DFT results

When Hf0.5Zr0.5O2:(Ba,Ta) in the polar Pca2₁ phase, on 3.12% and 6.25% of cation sites respectively (stress-free cell, one SQS of composition Zr15Hf14Ta2BaO64, uniform +P to -P reversal, polar ↔ spacer layers) is calculated with HSE06 on r2SCAN+rVV10 geometries, the calculated band-gap energy (at the transition state) is 5.44 eV.

We ran DD-PBE0 on r2SCAN+rVV10 geometries on anatase TiO2 with 1 Al for Ti and 1 V for Ti in 16 formula units (lowest arrangement found, stress-free, space group Pm) (remark: not checked against measurements) and found that its calculated band-gap energy is 3.25 eV.